Calculated properties

harmonic transition-state theory on optB88-vdW//rev-vdW-DF2 predicts that H₂O* → OH* + H* on Ru(10-15) at a DMPD precoverage of 1.2 nm⁻² (1.69 nm² cell, dmpd: 2,4-dimethylpentadienyl) (remark: the same calculation in rev-vdW-DF2 missed its lab check on clean surfaces' barriers) has a log10(kf/s⁻¹) at 200 °C of 7.9, a log10(kf/s⁻¹) at 300 °C of 8.7, a log10(kf/s⁻¹) at 400 °C of 9.3 and a log10 of the backward rate constant in site⁻¹ s⁻¹ at 300 °C and unit coverages of 1.3.
HSE06 on r2SCAN geometries predicts that an O atom (bonded to 3 Ga; 3.85 Å from the defect) at interstitial H (charge +1; as a hydroxyl; nearest metals Ga at 2.4 Å, Zn at 2.6 Å, Ga at 2.6 Å, Zn at 3.1 Å and Ga at 3.1 Å) in amorphous gallium zinc oxide with an atomic Ga:Zn ratio of 5:1 (remark: such values missed their lab check; a learned potential made the glass; includes a lasting rearrangement of the glass) has a ¹⁷O quadrupolar coupling constant C_Q of 5.36 MHz.
r2SCAN on HSE06 geometries gives a complex of an O substitutional on P and a S substitutional on P (O_P–S_P) in indium phosphide (charge +1, spin 1/2, about Cs symmetry, nucleus: In with 1 O at 2.30 Å and 3 P at 2.57 to 2.59 Å, 3.74 Å from the atom with the most spin, mean of 2 alike) (remark: this charge is never the stable one) a net unpaired spin inside the atomic Voronoi polyhedron of 0.069 electrons.
PBEsol ΔSCF on r2SCAN+rVV10 geometries predicts that a Zn atom (in HOZn; bonded to O, and to 2 O of the surface) of the adsorbed product of the step O-ZnEt* + H2O → O-Zn(OH)* + C2H6 (earlier: ZnEt2 binds at O-H and loses Et as C2H6) on hydroxylated rutile SnO2(110), with 4.7 terminal OH and 4.7 bridging OH per nm² (coverage 0.78 per nm²) (remark: not checked against measurements; the product may have lower forms) has a Zn 2p3/2 XPS shift relative to Zn bonded to 2 C in diethylzinc vapor of -1.05 eV.
r2SCAN+rVV10 gives atomic N adsorbed on α-quartz SiO2(0001) with 9.7 F per nm² (coverage 0.70 per nm²) (remark: at best metastable, as a reacted form is lower in r2SCAN+rVV10) a net Bader charge of the adsorbate of 0.01 e, a VL shift upon adsorption of -0.02 eV and an unsigned net spin moment of the adsorbate by Hirshfeld population analysis of 2.92 μB.
HSE06 on r2SCAN geometries predicts that BP (space group F-43m) doped with O to 1.3×10²¹ cm⁻³ (3.12% substitution of P) (periodic array of neutral dopants, at the undoped r2SCAN lattice, site symmetry 3m, no spin-orbit coupling) (remark: not checked against measurements) has a calculated host bandgap before doping of 1.963 eV.
r2SCAN on PBEsol geometries predicts that randomly placed Ru atoms on Ni sites in NiSi in Pnma (12.0 per 100 lattice sites, or 24% of the Ni sites) (remark: a cell changed shape, which a film might not allow) has an approximate Ni share of the projected DOS at the Fermi level of 58 %, an approximate Si share of the projected DOS at the Fermi level of 13 % and an approximate Ru share of the projected DOS at the Fermi level of 29 %.
DD-r2SCAN predicts that a complex of a Sn substitutional on In and an In vacancy (Sn_In–V_In) in bixbyite indium oxide in Ia-3 (on the In site with 6 O neighbours at a mean 2.18 Å and the In site with 6 O neighbours at a mean 2.19 Å, net spin 2 μB at charge +2 and 1 μB at charge +1) (remark: the host also self-traps holes; from an extrapolated curve; such barriers missed their lab check, and real ones can be far lower) has a classical barrier for hole capture at charge state +1 (configuration-coordinate diagram) of 0.00 eV.
TASK on r2SCAN geometries predicts that C-doped InAlP₂ (P-4m2, 6.25% of In sites substituted, 6.8×10²⁰ cm⁻³) (ordered alloy, periodic array of neutral dopants, at the undoped r2SCAN lattice, site symmetry m, no spin-orbit coupling) (remark: not checked against measurements; another form is close in energy, and other methods may prefer it) has a calculated majority-channel C p gap-level centroid, E − E_VBM of 0.49 eV, a calculated majority-spin C p in-gap band minimum relative to the VBM of 0.44 eV, a calculated E_top(C p, majority spin, in gap) − E_VBM of 0.54 eV, an electron filling of the majority-spin carbon p level in the bandgap of 100 % and a C projection of the majority-spin C p-like in-gap band of 33 %.
PBE0-D3(BJ)/SMD//B3LYP-D4 gives the aqueous cleavage of the Si-N bond of Si(NH2)3-NH2 (a cluster model of silicon nitride) by F⁻ (1 further explicit water, etchant at 1 mol/L, associative path) (remark: this method missed its lab check; with so few waters the separated reactants lie too high, so the etchant seems too reactive) a product-complex free energy at 25 °C, referenced to the free reactants of -9.1 kJ mol⁻¹.
r2SCAN+rVV10 predicts that the ligand transfer F* + Si(CH3)4 → CH3* + SiF(CH3)3, which hands CH3 to the added Zr atom (originally bonded to 6 F) on β-ZrF₄(100) bearing one additional ZrF₄ unit (1.54 nm² cell) has an interatomic C-Zr distance in the activated complex (bond made by the reaction) of 2.32 Å, an interatomic Si-F distance in the activated complex (bond made by the reaction) of 1.95 Å, a Si-C separation at the saddle point (bond broken in the reaction) of 2.46 Å, a F-Zr separation at the saddle point (bond broken in the reaction) of 2.03 Å and a lower bound on the imaginary frequency of the transition state of 208 1/cm.
r2SCAN + Kubo-Greenwood on PBEsol geometries predicts that randomly distributed substitutional Ta on Ir sites in iridium in Fm-3m (12.0 per 100 lattice sites, atoms at rest, averaged over directions) (remark: spin-orbit coupling, which is left out, would probably raise it) has a residual resistivity ρ0 of 39.1 μΩ cm and a concentration-normalised residual resistivity of the defects of 3.3 μΩ cm per % of sites.
HSE06 on r2SCAN geometries predicts that an O atom (bonded to 1 In and 2 Ga; 3.60 Å from the defect) at an O vacancy with one H 2.9 Å away (charge -1; as H on metal; the missing O was bonded to 4 Ga; the metals nearest to the vacant site are Ga at 1.4 Å, Ga at 1.5 Å, Ga at 2.4 Å, Ga at 3.5 Å and Ga at 3.8 Å) in amorphous In-Ga oxide (In:Ga = 1:5) (remark: such values missed their lab check; a learned potential made the glass; metals trap two of the electrons, and in HSE06 such forms are almost never as stable as charge +1) has a ¹⁷O quadrupolar coupling constant C_Q of 5.97 MHz.
transition-state theory on RPBE with r2SCAN+rVV10's prefactor gives a single Mo adatom at an A step (with a square microfacet) of Au(111) (remark: the same calculation in r2SCAN+rVV10 missed its lab check on barriers; the adatom is metastable, as it's lower once it enters or rearranges the surface; only a scale, as the barrier is under 3 kT) a rate constant k(250 °C) per path for terrace hops of 1.1e+11 s⁻¹ and a rate constant k(400 °C) per path for terrace hops of 2e+11 s⁻¹.
collision theory for hard spheres 5 Å across gives the gas-phase reaction SiH₃N(CH₃)₂ + HBr → SiH₃Br + HN(CH₃)₂ (remark: not checked against measurements; no saddle was found, and the real rate may be far lower) an upper-bound log₁₀[k∞(100 °C)/(cm³ molec⁻¹ s⁻¹)] of -9.5, an upper-bound log₁₀[k∞(200 °C)/(cm³ molec⁻¹ s⁻¹)] of -9.4, an upper-bound log₁₀[k∞(300 °C)/(cm³ molec⁻¹ s⁻¹)] of -9.4 and an upper-bound log₁₀[k∞(400 °C)/(cm³ molec⁻¹ s⁻¹)] of -9.3.
RPBE at r2SCAN's lattice predicts that a complex of a C substitutional on O and a N substitutional on O (C_O–N_O) in monoclinic zirconia (charge +3, at a 3-fold site of O, C1 symmetry, local vibrational mode: the only one, mainly a stretch of N-C) (remark: its lab check passed, but had no case like this) has a mode frequency (harmonic) of 2017 1/cm.
r2SCAN+rVV10 predicts that a PbZr₀.₅Ti₀.₅O₃(001) thin-film capacitor (polar tetragonal P4mm phase) with Rh-terminated RhAl(001) electrodes at zero bias (short circuit) (16 cation planes thick, ending in (Zr,Ti)O2 below and PbO above, ordered alloy, CsCl-type RhAl strained to fit the film, abrupt single-domain model, polarized away from the top interface) (remark: the same calculation in HSE06 missed its lab check; the electrode is strained by up to 5.2%; a band edge is near the Fermi level in r2SCAN+rVV10, so carriers may spill into the film) has a conduction-band offset from the electrode Fermi level (P away from the interface) of 1.57 eV, a Schottky barrier for electrons ΦBn (P toward the contact) of -0.01 eV, a φBp at the interface where P points from the electrode into the film of 1.26 eV and a hole barrier height for polarization directed toward the interface of 2.84 eV.
r2SCAN+rVV10 predicts that the band of the antisymmetric stretch of H bonded to B and Ge (one mode per cell) at the reacting site after the step B2H6(g) → BH3* + BH3(g) (at two bonded surface atoms (bare Ge and bare Ge)) on Si(110) surface with all other sites capped by H (1.3 nm² cell) (remark: not checked against measurements; the product may have lower forms) has an infrared band strength per cell for out-of-plane polarisation of 22 km/mol.
DFT (PBEsol) gives the band of the Si-N stretch of NH2 bonded to Si (mixed with the antisymmetric Si-N stretch of NH bonded to two Si; 3 modes per cell) at the reacting site after the step N-H* + N-Hf(NH2)3* → (N)2Hf(NH2)2* + NH3 (earlier: HfCl4 binds at N-H and loses Cl as HCl, then NH3 replaces the grafted group's Cl with NH2, releasing HCl (three times)) on β-Si3N4(0001) with 6.0 NH2 and 6.0 NH per nm² (1.5 nm² cell) (remark: not checked against measurements; the product may have lower forms; less sure, as it couples to atoms that were held) an infrared band strength per cell for out-of-plane polarisation of 16 km/mol.
G0W0@ωB97X-D3(BJ)//ωB97X-D3(BJ) predicts that gaseous GaH2(SiMe3) (name: dihydrido(trimethylsilyl)gallium) (remark: not checked against measurements) has a vertical ionization energy from occupied level 2 (counted from the HOMO, degenerate levels as one) of 10.6 eV, a vertical ionization energy from occupied level 3 (counted from the HOMO, degenerate levels as one) of 11.1 eV, a vertical ionization energy from occupied level 4 (counted from the HOMO, degenerate levels as one) of 13.8 eV, a vertical ionization energy from occupied level 5 (counted from the HOMO, degenerate levels as one) of 14.2 eV, a vertical ionization energy from occupied level 6 (counted from the HOMO, degenerate levels as one) of 14.4 eV and a vertical ionization energy from occupied level 7 (counted from the HOMO, degenerate levels as one) of 14.8 eV.
r2SCAN meta-GGA predicts that an O atom (bonded to 2 Ga and 2 Zn at 1.84 to 2.41 Å) in amorphous gallium zinc oxide with an atomic Ga:Zn ratio of 1:1 (defect-free, quenched sample 8) (remark: such values missed their lab check; a learned potential made the glass) has a ¹⁷O quadrupolar coupling constant C_Q of 4.59 MHz and an electric field gradient asymmetry parameter of 0.62.
PBEsol at r2SCAN's lattice gives a complex of a Te vacancy and an interstitial H atom (V_Te–Hᵢ) in zinc telluride (charge +1, C2v symmetry, local vibrational mode: the 3rd highest of 4 found about its light atoms, a bend or wag of H across its bonds to Zn and Zn) a harmonic vibrational frequency (64-site supercell, single k-point) of 580 1/cm.
r2SCAN+rVV10 predicts that the ligand transfer F* + Al(CH3)3 → CH3* + AlF(CH3)2, which hands CH3 to a top La atom (originally bonded to 9 F; already with 1 CH3 in place of as many F) on LaF₃ (0001) surface (1.33 nm² cell) has a Bader charge of the reacting F atom at the transition state of -0.89 e, a Bader charge of the reacting Al atom at the transition state of 2.42 e and a Bader charge of the reacting C atom at the transition state of -0.44 e.
PBE0-D3(BJ)//ωB97X-D3(BJ) predicts that the pre-reactive complex for gas-phase ligand exchange between ZrH₃Cl and SiH₄ to form ZrH₄ and SiH₃Cl (singlet) (remark: not checked against measurements) has an enthalpy relative to the separated reactants at 298 K of -43.3 kJ mol⁻¹.
B3LYP-D4/C-PCM predicts that Si-N bond breaking by H2O (aqueous, Si3N4 cluster model Si(NH₂)₃-NH₂) (no further explicit waters, etchant at 1 mol/L, associative path) (remark: this method missed its lab check; ωB97M-V's Si-N barriers are far below those from measured etch rates) has a Gibbs free energy at 25 °C of the upper point relative to the lower point (points taken from the ωB97M-V barrier) of 101.0 kJ mol⁻¹.
r2SCAN-D4/SMD//B3LYP-D4 gives the splitting of Si(OH)₂F-OSi(OH)₃ (model cluster for SiO₂) at its Si–O bond by the HF₂⁻ anion together with the NH₄⁺ cation in aqueous medium (3 further explicit waters, etchant at 1 mol/L, its parts already together, associative path) (remark: this method missed its lab check) a Gibbs free energy of the reactant complex relative to the separated reactants at 25 °C of -5.5 kJ mol⁻¹.
optB88-vdW//rev-vdW-DF2 gives the reaction Ta(NH2)Cp2* → TaCp2* + NH2* on N-terminated ε-TaN(10-11) (remark: this method puts whole depositions too far uphill) a surface reaction energy ΔE, each adsorbate in its own cell of -1.11 eV.
DD-PBE0 on HSE06 geometries gives a complex of a Si substitutional on Al and an O self-interstitial (Si_Al–Oᵢ) in corundum (alumina) (charge 0, spin 1/2, about C1 symmetry, nucleus: Al with 7 O at 1.87 to 2.15 Å, 1.87 Å from the atom with the most spin) (remark: this charge is never the stable one; the isotropic part lacks core polarization) a ²⁷Al Fermi contact coupling A_iso of -33.9 MHz and an axial part b of the aluminum-27 hyperfine interaction (A∥ = A_iso + 2b) of 0.89 MHz.
HSE06 hybrid DFT gives zinc substituting for hafnium near the interface of amorphous HfO₂ on amorphous In₃GaZn₂O₈ (2.5 Å into the amorphous HfO2 from interface 2, at a site bonded to 7 O) (remark: one site in one model; includes a wider rearrangement of the stack; involves a charge at which the stack's own anions bond to each other; this method missed its lab check) a trap energy ET − EV for the 0/-2 transition, with respect to the a-In₃GaZn₂O₈ valence band of 1.58 eV, an E_CBM(a-In₃GaZn₂O₈) − ε(0/-2) of 0.68 eV, a trap energy ET − EV for the 0/-2 transition, with respect to the a-HfO₂ valence band of 1.52 eV and an E_CBM(a-HfO₂) − ε(0/-2) of 4.04 eV.
r2SCAN meta-GGA gives an O atom (bonded to 4 In at 2.06 to 2.23 Å) in amorphous In-Ga oxide (In:Ga = 3:1) (defect-free, quenched sample 8) (remark: such values missed their lab check; a learned potential made the glass) a ¹⁷O quadrupolar coupling constant C_Q of 2.49 MHz and an electric field gradient asymmetry parameter of 0.36.
r2SCAN meta-GGA predicts that a complex of substitutional Bi and an interstitial F atom (Bi_Ge–Fᵢ) in germanium (in its lowest form at each charge) has a relaxation volume in charge state 0 of 25.0 Å3, a slope of the defect formation energy versus biaxial strain in the (001) plane (tensile positive) for charge state 0 of -146 meV/%, a dE_f/dε for uniaxial stress ∥ [110] (ε > 0 in tension, q = 0, min. over orientations) of -76 meV/% and a highest slope of formation energy vs. tensile strain among defect orientations, uniaxial stress along [110], charge 0 of -67 meV/%.
r2SCAN meta-GGA gives vacancy-compensated Gd-doped HfO₂ in the antipolar Pbca structure, 6.25% Gd on cation sites, 1.56% V_O on O sites (clamped to the polar phase's (111) plane at -2% biaxial strain, in its own lowest orientation, one quasi-random Hf30Gd2O63 cell) (remark: not checked against measurements) a relative energy (polar Pca2_1 film = 0) of -13.7 meV per formula unit.